Simulation summary

1. Cr2NbMoN4 (P3m1): r2SCAN meta-GGA ΔHf -0.6 eV atom⁻¹
2. La2Ni3Au4 (Fmmm, #69): HSE06 hybrid DFT ΔHf -0.5 eV atom⁻¹
3. B5P2AsSb2 (C2, #5): rVV10 (remark: doubtful: it includes the strain energy of another functional's geometry) ΔHf 0.1 eV atom⁻¹
4. Mg3Y2Au4 (P-3m1): r2SCAN+D3(BJ) ΔHf -0.7 eV atom⁻¹
5. CaAgAs (P-62m, #189): MACE-MPA-0+D3(BJ) (machine-learned potential) ΔHf -0.8 eV atom⁻¹
6. Li4Sc3InTe8 (C2/m, #12): HSE06 hybrid DFT ΔHf -1.2 eV atom⁻¹
7. K4SrCd3Bi4 (I-42m, #121): DFT (PBEsol) ΔHf -0.4 eV atom⁻¹
8. Cs2GeCl5I (I4mm, #107): DFT (PBEsol) ΔHf -1.4 eV atom⁻¹
9. Pt2NiIn4 (R-3m, #166): DFT (PBEsol) ΔHf -0.3 eV atom⁻¹
10. BiI2Br (P1, #1): DFT-LDA ΔHf -1.0 eV atom⁻¹
11. CsBH4 (F-43m, #216): DFT-LDA ΔHf -0.5 eV atom⁻¹ [observed: CsBH4 (Fm-3m): formation enthalpy -264 kJ/mol, or -0.456 eV/atom (298 K)]
12. La4PoTe3 (Pm-3m): LAK (remark: doubtful: it includes the strain energy of another functional's geometry) ΔHf -1.6 eV atom⁻¹